| formula | symmetry | case | method | result |
|---|---|---|---|---|
| Pb3Sn3SeSTe4 | Pm, No. 6 | m/n superlattice, m = 1, n = 1 | BEEF-vdW | electron effective mass 0.17 mₑ |
| LaAg2Al2 | I4/mmm | - | TM | average volume per atom 21 Å^3/atom |
| RuPd5 | Cmmm, No. 65 | - | r2SCAN meta-GGA | density of states within about 0.4 eV of the Fermi energy 1.486 states/eV per atom |
| W2ZrHfSi2 | Fmm2, No. 42 | - | MVS | density of states within about 0.4 eV of the Fermi energy 0.608 states/eV per atom |